DFT results

- ordered Mg0.5Cd0.5S [P-4m2, no. 115], T = 300 K: r²SCAN lattice thermal conductivity within one 100 nm grain (a) 7.3 W/(m K), lattice thermal conductivity within one 100 nm grain (b) 7.3 W/(m K), lattice thermal conductivity within one 100 nm grain (c) 3.6 W/(m K)
- Ca2Sr2P2O [I4/mmm, no. 139], T = 600 K: r²SCAN lattice thermal conductivity within one 100 nm grain (a) 1.8 W/(m K), lattice thermal conductivity within one 100 nm grain (b) 1.8 W/(m K), lattice thermal conductivity within one 100 nm grain (c) 1.3 W/(m K)
- monoclinic iron monogermanide, T = 600 K: r²SCAN (remark: metallic, and in good metals electrons carry most of the heat; the lattice part leaves out scattering by electrons, so may be too high) lattice thermal conductivity within one 100 nm grain (a) 1.3 W/(m K), lattice thermal conductivity within one 100 nm grain (b) 2.4 W/(m K), lattice thermal conductivity within one 100 nm grain (c) 2.6 W/(m K)
- ordered Ge0.5Si0.5 [P-6m2, no. 187], T = 300 K: r²SCAN lattice thermal conductivity within one 100 nm grain (a) 23 W/(m K), lattice thermal conductivity within one 100 nm grain (b) 23 W/(m K), lattice thermal conductivity within one 100 nm grain (c) 16 W/(m K)
- Al3CuSe5 [P1, no. 1], T = 600 K: r²SCAN lattice thermal conductivity within one 100 nm grain (a) 1.5 W/(m K), lattice thermal conductivity within one 100 nm grain (b) 1.6 W/(m K), lattice thermal conductivity within one 100 nm grain (c) 1.4 W/(m K)
- Sm4O4Se3 [Amm2, no. 38], T = 300 K: r²SCAN lattice thermal conductivity within one 100 nm grain (a) 4.0 W/(m K), lattice thermal conductivity within one 100 nm grain (b) 5.3 W/(m K), lattice thermal conductivity within one 100 nm grain (c) 1.6 W/(m K)
- Zn2Te3O8 [C2/c, no. 15], T = 300 K: r²SCAN lattice thermal conductivity within one 100 nm grain (a) 1.7 W/(m K), lattice thermal conductivity within one 100 nm grain (b) 1.4 W/(m K), lattice thermal conductivity within one 100 nm grain (c) 1.7 W/(m K)
- CaPtF6 [P-31c], at 300 K: r²SCAN lattice thermal conductivity within one 100 nm grain (a) 1.4 W/(m K), lattice thermal conductivity within one 100 nm grain (b) 1.4 W/(m K), lattice thermal conductivity within one 100 nm grain (c) 2.8 W/(m K)
- RuSiP3O11 [R-3c, no. 167], T = 300 K: r²SCAN lattice thermal conductivity within one 100 nm grain (a) 3.2 W/(m K), lattice thermal conductivity within one 100 nm grain (b) 3.2 W/(m K), lattice thermal conductivity within one 100 nm grain (c) 3.6 W/(m K)
- ErTlSe2 [R-3m, no. 166], T = 300 K: r2SCAN+rVV10 lattice thermal conductivity within one 100 nm grain (a) 1.4 W/(m K), lattice thermal conductivity within one 100 nm grain (b) 1.4 W/(m K), lattice thermal conductivity within one 100 nm grain (c) 0.86 W/(m K)
- CrAgTeF2 [P4/mmm, no. 123], T = 300 K: r²SCAN (remark: metallic, and in good metals electrons carry most of the heat; the lattice part leaves out scattering by electrons, so may be too high) lattice thermal conductivity within one 100 nm grain (a) 9.8 W/(m K), lattice thermal conductivity within one 100 nm grain (b) 9.8 W/(m K), lattice thermal conductivity within one 100 nm grain (c) 1.3 W/(m K)
- CsNiCl3 [P63/mmc], at 300 K: r2SCAN+U+rVV10 lattice thermal conductivity within one 100 nm grain (a) 0.75 W/(m K), lattice thermal conductivity within one 100 nm grain (b) 0.75 W/(m K), lattice thermal conductivity within one 100 nm grain (c) 3.5 W/(m K)
- indium(III) phosphate [I41/amd, no. 141], T = 300 K: r²SCAN lattice thermal conductivity within one 100 nm grain (a) 5.4 W/(m K), lattice thermal conductivity within one 100 nm grain (b) 5.4 W/(m K), lattice thermal conductivity within one 100 nm grain (c) 7.0 W/(m K)
- GaSiAsSe [P3m1, no. 156], T = 600 K: r2SCAN+rVV10 lattice thermal conductivity within one 100 nm grain (a) 9.6 W/(m K), lattice thermal conductivity within one 100 nm grain (b) 9.6 W/(m K), lattice thermal conductivity within one 100 nm grain (c) 0.56 W/(m K)
- ZrPbO4 [I41md, no. 109], T = 300 K: r²SCAN lattice thermal conductivity within one 100 nm grain (a) 6.4 W/(m K), lattice thermal conductivity within one 100 nm grain (b) 6.4 W/(m K), lattice thermal conductivity within one 100 nm grain (c) 6.9 W/(m K)
- AlCrSnO6 [P42nm], at 600 K: r2SCAN+U lattice thermal conductivity within one 100 nm grain (a) 4.0 W/(m K), lattice thermal conductivity within one 100 nm grain (b) 4.0 W/(m K), lattice thermal conductivity within one 100 nm grain (c) 3.8 W/(m K)
- BiCa3O3Cl3 [Pnma, no. 62], T = 300 K: r²SCAN lattice thermal conductivity within one 100 nm grain (a) 0.70 W/(m K), lattice thermal conductivity within one 100 nm grain (b) 0.90 W/(m K), lattice thermal conductivity within one 100 nm grain (c) 0.42 W/(m K)
- CdAsP [I212121, no. 24], T = 600 K: r²SCAN lattice thermal conductivity within one 100 nm grain (a) 2.0 W/(m K), lattice thermal conductivity within one 100 nm grain (b) 0.94 W/(m K), lattice thermal conductivity within one 100 nm grain (c) 1.2 W/(m K)
- barium fluorozirconate [P21/c, no. 14], T = 300 K: r²SCAN lattice thermal conductivity within one 100 nm grain (a) 1.1 W/(m K), lattice thermal conductivity within one 100 nm grain (b) 0.78 W/(m K), lattice thermal conductivity within one 100 nm grain (c) 1.1 W/(m K)
- CaB4O7 [Pmn21], at 300 K: r²SCAN lattice thermal conductivity within one 100 nm grain (a) 4.7 W/(m K), lattice thermal conductivity within one 100 nm grain (b) 7.9 W/(m K), lattice thermal conductivity within one 100 nm grain (c) 7.6 W/(m K)
- TaGaMg2N4 [Pmn21, no. 31], T = 300 K: r²SCAN lattice thermal conductivity within one 100 nm grain (a) 21 W/(m K), lattice thermal conductivity within one 100 nm grain (b) 9.9 W/(m K), lattice thermal conductivity within one 100 nm grain (c) 17 W/(m K)
- CdI2-type titanium(II) chloride, T = 300 K: r2SCAN+U+rVV10 lattice thermal conductivity within one 100 nm grain (a) 8.5 W/(m K), lattice thermal conductivity within one 100 nm grain (b) 8.5 W/(m K), lattice thermal conductivity within one 100 nm grain (c) 0.96 W/(m K)
- thulium chromite [Pnma, no. 62], T = 600 K: r2SCAN+U lattice thermal conductivity within one 100 nm grain (a) 3.2 W/(m K), lattice thermal conductivity within one 100 nm grain (b) 2.8 W/(m K), lattice thermal conductivity within one 100 nm grain (c) 2.9 W/(m K)
- tribarium tungstate [R-3, no. 148], T = 300 K: r²SCAN lattice thermal conductivity within one 100 nm grain (a) 1.9 W/(m K), lattice thermal conductivity within one 100 nm grain (b) 1.9 W/(m K), lattice thermal conductivity within one 100 nm grain (c) 1.8 W/(m K)
- ZrCa2S4 [Pbam, no. 55], T = 300 K: r²SCAN lattice thermal conductivity within one 100 nm grain (a) 1.7 W/(m K), lattice thermal conductivity within one 100 nm grain (b) 1.2 W/(m K), lattice thermal conductivity within one 100 nm grain (c) 3.1 W/(m K)
- double perovskite CoCa2TeO6, T = 300 K: r2SCAN+U lattice thermal conductivity within one 100 nm grain (a) 3.7 W/(m K), lattice thermal conductivity within one 100 nm grain (b) 3.6 W/(m K), lattice thermal conductivity within one 100 nm grain (c) 3.9 W/(m K)
- manganese(II) metavanadate [C2/c, no. 15], T = 600 K: r2SCAN+U lattice thermal conductivity within one 100 nm grain (a) 1.3 W/(m K), lattice thermal conductivity within one 100 nm grain (b) 1.3 W/(m K), lattice thermal conductivity within one 100 nm grain (c) 2.0 W/(m K)
- NbS2F2 [P-1], at 300 K: r2SCAN+rVV10 lattice thermal conductivity within one 100 nm grain (a) 8.2 W/(m K), lattice thermal conductivity within one 100 nm grain (b) 12 W/(m K), lattice thermal conductivity within one 100 nm grain (c) 3.0 W/(m K)
- scheelite-type sodium technetate(VII), T = 300 K: r²SCAN lattice thermal conductivity within one 100 nm grain (a) 0.88 W/(m K), lattice thermal conductivity within one 100 nm grain (b) 0.88 W/(m K), lattice thermal conductivity within one 100 nm grain (c) 0.78 W/(m K)
- RbGeIO6 [P312, no. 149], T = 300 K: r²SCAN lattice thermal conductivity within one 100 nm grain (a) 6.7 W/(m K), lattice thermal conductivity within one 100 nm grain (b) 6.7 W/(m K), lattice thermal conductivity within one 100 nm grain (c) 1.0 W/(m K)
- zircon-type calcium chromate(VI), T = 600 K: r²SCAN lattice thermal conductivity within one 100 nm grain (a) 2.0 W/(m K), lattice thermal conductivity within one 100 nm grain (b) 2.0 W/(m K), lattice thermal conductivity within one 100 nm grain (c) 2.8 W/(m K)
- SrGeF [R-3m, no. 166], T = 300 K: r²SCAN lattice thermal conductivity within one 100 nm grain (a) 4.8 W/(m K), lattice thermal conductivity within one 100 nm grain (b) 4.8 W/(m K), lattice thermal conductivity within one 100 nm grain (c) 4.4 W/(m K)